{"compound": "hafnium telluride (Hf2Te)", "space_group": "C2/m", "method": "r²SCAN", "ratio of the second-greatest to the greatest of the three principal plasma energies": 0.60, "share of sunlight that a flat surface absorbs [%]": 51, "transmittance of daylight through a film 10 nm thick [%]": 29, "plasmonic quality −ε1/ε2 at 633 nm": 0.00, "reflectance at 633 nm [%]": 44, "contrast of the reflectance between polarisations at 633 nm [points]": 4}
{"compound": "tantalum platinum selenide (Ta2Pt3Se8)", "space_group": "Pbam", "system": "(100) surface", "method": "r²SCAN", "surface energy [J/m2]": 0.19}
{"compound": "ZrSnO4", "space_group": "P2/c", "system": "(010) surface", "method": "r2SCAN+rVV10", "surface energy [J/m2]": 1.66}
{"compound": "La3Ni2In7 intermetallic", "space_group": "Cmmm", "method": "r²SCAN", "bulk modulus [GPa]": 68}
{"compound": "thorium osmium germanide (ThOs2Ge2)", "space_group": "I4/mmm", "system": "(105) surface", "method": "r2SCAN+rVV10", "work function [eV]": 3.99}
{"compound": "calcium beryllium oxide (CaBeO2)", "space_group": "P2_12_12_1", "method": "r²SCAN", "shear modulus [GPa]": 62, "Young's modulus [GPa]": 164}
{"compound": "lithium calcium iron nitride (LiCa2FeN2)", "space_group": "P4_2/mnm", "method": "r²SCAN", "formation energy [eV/atom]": -0.76}
{"compound": "manganese tantalum oxide (Mn4Ta2O9)", "space_group": "P-3c1", "measured": "density 6.81 g/cm³ (hexagonal, Mn4Nb2O9 type, X-ray density)", "method": "r2SCAN+U", "density [g/cm³]": 6.84, "energy above competing phases [meV/atom]": -21}